Calculated properties

[transition-state theory on RPBE//r²SCAN+rVV10] bare Cu2O(111), etch step CF4(g) → CF3 (near the surface, with no covalent bond to it) + F (on 1 Cu), with the surface's Cu-Cu and Cu-Cu formed (CF4 breaking its C-F bond), 1.24 nm² cell (remark: not checked against measurements; the surface is metastable, as it has a lower form): common logarithm of the rate in s⁻¹ per empty site for crossing the barrier from the gas at 1 Torr and 25 °C = -25.3, common logarithm of the rate in s⁻¹ per empty site for crossing the barrier from the gas at 1 Torr and 250 °C = -12.5, common logarithm of the rate in s⁻¹ per empty site for crossing the barrier from the gas at 1 Torr and 600 °C = -5.4
[rev-vdW-DF2//r²SCAN+rVV10] (0001) surface of InN, hydrogen-terminated away from the reaction site, reaction H2O(g) + Cl* → OH* + HCl(g) (exchange with a surface group; the molecule's H atom bonds to the surface group's Cl atom, and the rest of the molecule stays on the surface) at a surface In atom, 75% H coverage of the top-layer atoms, H bonded to a neighbouring In, lateral cell area 1.30 nm² (remark: not checked against measurements; no saddle was found): transition-state energy relative to the adsorbed state = 1.87 eV
[r²SCAN+rVV10] polar orthorhombic (Pca21) Hf₀.₅Zr₀.₅O₂ with Ba on 3.12% of the cation sites and compensating vacancies on 1.56% of the O sites, (001) thin film, in-plane biaxial strain -1%, one Zr₁₆Hf₁₅BaO₆₃ quasirandom supercell, homogeneous ferroelectric switching along the Pbcm path in which O²⁻ penetrates the cation planes (remark: this method missed its lab check; real films switch at far lower fields): intrinsic coercive field from the maximum slope of the switching path, forward = 17.4 MV/cm, E_c (intrinsic, max. path slope, backward) = 18.4 MV/cm
[HSE06+D3(BJ)//r²SCAN+rVV10] 4-atom Bi cluster on the bare, p(2×2)-reconstructed Si(100) surface with buckled dimers, unreacted adsorbed state (remark: the same calculation in r2SCAN+rVV10 missed its lab check): ΔE(upright or heaped − flat-lying) = 0.64 eV